Computed values

When a neutral P vacancy defect (site 2 of 3) in InAl4P3As2 (space group #8) (calculated in a cell of 30 atoms) is calculated with DFT (PBE) (remark: doubtful), the total magnetic moment per cell is 0.332 Bohr magnetons and the largest local magnetic moment (spin contribution) is 0.026 Bohr magnetons.